| compound | system | theory | remark | result |
|---|---|---|---|---|
| a free-standing (100) film of 4 cation layers cut from tetragonal (P42/nmc) HfO2 | indexed on a 3.6 × 3.6 × 5.2 Å cell, bare | one-shot HSE06 on r2SCAN+rVV10 orbitals and geometries | not checked against measurements; the film left that phase as it relaxed, and what it became depends on the search; the k-mesh can miss a band edge | ionization energy averaged over both surfaces 6.82 eV; electron affinity averaged over both surfaces 1.42 eV; computed electronic band gap (counting any surface states) 5.4 eV |
| polar o-phase (Pca21) Hf0.5Zr0.5O2 (101) film with 8 layers of metal ions and vacuum on both sides | 1×2 slab, polar along c, layer-by-layer Hf/Zr ordering, each 74 Å² cell carrying 3 added OH⁻ on its positive face and as many H⁺ on its negative face | one-shot HSE06 on r2SCAN+rVV10 orbitals and geometries | this method missed its lab check; sensitive to the arrangement of H; the k-mesh can miss a band edge | bulk-based ionization potential (IP) of the positive polar face 7.19 eV; IP (bulk VBM, P⁻ surface) 6.18 eV |
| a free-standing (0001) film of 6 cation layers cut from wurtzite (P63mc) AlN | 2×2 cell, with 2 × (F⁻ added on the positive face and H⁺ added on the negative face) per 33 Å² cell | HSE06 on r2SCAN+rVV10 geometries | not checked against measurements; sensitive to the arrangement of H; the k-mesh can miss a band edge | ionisation energy E_I on the P+ side 6.06 eV; ionization potential (IP) of the negative polar face 5.56 eV; electron affinity E_vac − E_C on the side with positive bound polarization charge 4.27 eV; E_vac − E_CBM at the negative polar face 3.77 eV; computed electronic band gap (counting any surface states) 1.8 eV |
| polar o-phase (Pca21) ZrO2 (111) film with 5 layers of metal ions and vacuum on both sides | P ∥ c, Cl⁻(ads) on the P+ face and H⁺(ads) on the P− face, 1 of each per 46 Å² cell | r2SCAN+rVV10 | not checked against measurements; sensitive to the arrangement of H; the k-mesh can miss a band edge | ionisation energy E_I on the P+ side 7.28 eV; ionization potential (IP) of the negative polar face 6.00 eV; electron affinity E_vac − E_C on the side with positive bound polarization charge 3.36 eV; E_vac − E_CBM at the negative polar face 2.08 eV; computed electronic band gap (counting any surface states) 3.9 eV |
| M-phase (P21/c) HfO2 (-111) film with 6 layers of metal ions and vacuum on both sides | bare, doped with 1 Al for Hf and 1 interstitial H per 44 Å² cell, dopants in the outermost cation layer | one-shot HSE06 on r2SCAN+rVV10 orbitals and geometries | not checked against measurements; the k-mesh can miss a band edge | ionisation potential of the dopant-side surface 7.31 eV; ionisation energy of the far face 7.60 eV; depth of the conduction band minimum below the vacuum level of the face near the dopants 1.90 eV; χ (surface far from the dopants) 2.20 eV; computed electronic band gap (counting any surface states) 5.4 eV |
| freestanding anatase (I41/amd) TiO2 (100) slab with 3 cation layers | unpassivated | r2SCAN+rVV10 | the same calculation in HSE06 missed its lab check; it may have no barrier to the lower form; only metastable; the k-mesh can miss a band edge | bulk-referenced ionization potential (average of the two surfaces) 7.07 eV |
| free-standing (0001) film of 5 cation layers cut from layered hexagonal (P63/mmc) ZnO | indices defined for lattice constants 3.4, 3.4, 4.4 Å, nothing adsorbed | one-shot HSE06 on r2SCAN+rVV10 orbitals and geometries | not checked against measurements; the k-mesh can miss a band edge | ionization energy averaged over both surfaces 6.83 eV; electron affinity averaged over both surfaces 3.81 eV; computed electronic band gap (counting any surface states) 3.0 eV |
| polar o-phase (Pca21) HfO2 (001) film with 6 layers of metal ions and vacuum on both sides | polar axis along c, 1×2 supercell (52 Å²) with 2 OH⁻ adsorbed on the positive surface and 2 H⁺ on the negative surface, 1 Ca substituting for Hf and 1 oxygen vacancy, dopants in the outermost cation layer of the negative polar surface | one-shot HSE06 on r2SCAN+rVV10 orbitals and geometries | not checked against measurements; sensitive to the arrangement of H; the k-mesh can miss a band edge | ionisation energy E_I on the P+ side 7.54 eV; ionization potential (IP) of the negative polar face 6.41 eV; electron affinity E_vac − E_C on the side with positive bound polarization charge 2.28 eV; E_vac − E_CBM at the negative polar face 1.16 eV; computed electronic band gap (counting any surface states) 5.2 eV |